Simulation summary

r²SCAN predicts that tetragonal Sr2AgAl3Ge4 in P-4m2 has a bare conduction-electron plasma energy Ep of 4.54 eV, a lowest of the three principal unscreened plasma energies of 1.45 eV, an energy of the lowest plasmon mode of 13.52 eV, an αs (opaque sample) of 43 %, a T_lum (film thickness 10 nm) of 20 % and a width of the hyperbolic frequency range of 0.65 eV.
r²SCAN predicts that tetragonal ZrRu4Zn2Ge in P4/mmm has a bare conduction-electron plasma energy Ep of 4.66 eV, a lowest of the three principal unscreened plasma energies of 4.30 eV, an energy of the lowest plasmon mode of 19.30 eV, an αs (opaque sample) of 43 %, a T_lum (film thickness 10 nm) of 31 % and a width of the hyperbolic frequency range of 0.00 eV.
r²SCAN gives cubic NiPtCuIn in F-43m a bare conduction-electron plasma energy Ep of 6.28 eV, an energy of the lowest plasmon mode of 13.02 eV, a −Re(ε)/Im(ε) at a wavelength of 633 nm of 0.32, an αs (opaque sample) of 36 %, a T_lum (film thickness 10 nm) of 29 % and a mean interband ε″ (800–2500 nm) of 17.
r2SCAN+rVV10 predicts that Ca6PtP2 in P-62m has a bare conduction-electron plasma energy Ep of 1.79 eV, a lowest of the three principal unscreened plasma energies of 0.85 eV, an energy of the lowest plasmon mode of 0.94 eV, a photon-energy span of the clear window above the plasmon of 0.00 eV, an αs (opaque sample) of 63 % and a T_lum (film thickness 10 nm) of 52 %.